Computed values

## (001) cubic lithium iodide surface, d_slab = 5.9 Å
HSE06@PBE results
calculated lowest direct band-gap energy E_dir: 5.321 eV
observed: bulk LiI (rock salt, Fm-3m): band gap 6.1 eV (mostly low-temperature values)

## ScGaO3 (R3c), (11-20) surface, 10.3 Å film
DFT (PBEsol) results
calculated lowest direct band-gap energy E_dir: 3.173 eV

## (10-11) titanium(IV) oxide surface (P3₂21, trigonal), d_slab = 3.9 Å
hybrid DFT (HSE06) results
calculated lowest direct band-gap energy E_dir: 4.270 eV
observed: bulk TiO2 (anatase, I41/amd): smallest direct gap 3.5 eV

## (10-10) wurtzite zinc monoselenide surface (P6₃mc, hexagonal), d_slab = 3.4 Å
DFT (PBE) results
calculated lowest direct band-gap energy E_dir: 2.307 eV
observed: bulk ZnSe (wurtzite, P63mc): band gap 2.8 eV